DFT results

Ge6As4SbP (space group Cm)
functional: DFT (r2SCAN)
remark: doubtful: it includes the strain energy of another functional's geometry
mixing enthalpy with respect to C2/m Ge3As2P and C2/m Ge3As2Sb: 4.498 meV atom⁻¹

Ti5Se4 (space group I4/m), (001) slab, thickness t = 3.4 Å
functional: HSEsol
remark: doubtful: the gap is so narrow that the bands may be crossed or inverted
computed bandgap energy: 0.10 eV

Ga3Al2NP4 (space group Cm), (010) slab, thickness t = 3.7 Å
functional: HISS
computed bandgap energy: 3.42 eV

Pt3Pd2Zn4 (space group P-3m1), (10-11) slab, thickness t = 10.1 Å
functional: r2SCAN+rVV10+SOC
DOS within ~0.2 eV of E_F: 0.348 states/eV per atom

VTaC2, (100) film, about 13 Å thick, with Cr for the outermost V
functional: DFT (r2SCAN)
remark: doubtful
net spin moment: 0.15 Bohr magnetons per atom

Ba2Ta2O7 (space group Cmcm), K substituting for Ba (12-fold site), 1 in 8
functional: hybrid DFT (HSE06)
remark: doubtful: it includes the strain energy of another functional's geometry
energy of substitution: 5.50 eV

YNi2CuGa4 (space group R-3m), (11-20) surface, 10.1 Å film
functional: DFT (r2SCAN)
average nearest-neighbor distance: 2.471 angstrom
z_max − z_min of the slab's atomic positions: 8.378 angstrom
minimum atomic pair distance r_min: 2.327 angstrom

Sr3Ni3Ga4 (space group R3m), neutral oxygen interstitial (O(i)), calculated in a cell of 30 atoms
functional: hybrid DFT (HSE06)
remark: doubtful: the average over energy may be far from the value at the Fermi level itself, and can even change the other way
DOS within ~0.4 eV of E_F: 0.312 states/eV per atom

FrLiMgTe2 (space group I-4m2), (100) slab, thickness t = 6.9 Å
functional: PET-MAD-S 1.6 (machine-learned potential)
surface energy per unit area: 0.43 J m⁻²

ZrNiCuSi2 (space group I-4m2), (100) slab, thickness t = 3.7 Å
functional: r2SCAN+rVV10
DOS within ~0.2 eV of E_F: 0.478 states/eV per atom

zircon-type EuCrO4, (100) slab, thickness t = 3.6 Å
functional: DFT (r2SCAN)
vacuum work function: 4.38 eV

TaSn3S4Se4 (space group Pm), arsenic incorporated on the selenium sublattice (AsSe) (site 1 of 3), 1 in every 8 substituted
functional: optB88-vdW
remark: doubtful: it includes the strain energy of another functional's geometry
energy of substitution: 0.93 eV

CrRh2Sn (space group P4/mmm), ruthenium incorporated on the rhodium sublattice (RuRh), 1 in every 16 substituted
functional: DFT (PBEsol)
energy of substitution: 0.62 eV

WO2 (space group Fm-3m)
functional: r2SCAN+rVV10
DOS within ~0.2 eV of E_F: 1.513 states/eV per atom
avg. Fermi velocity v_F: 1.943 10⁵ m/s

Tl2GeF6 (space group Fm-3m)
functional: DFT (r2SCAN)
atomic volume: 17.1 Å3/atom

A15 Ta3Au (space group Pm-3n), Ir substituting for Au, 1 in 8
functional: BEEF-vdW
DOS within ~0.4 eV of E_F: 1.072 states/eV per atom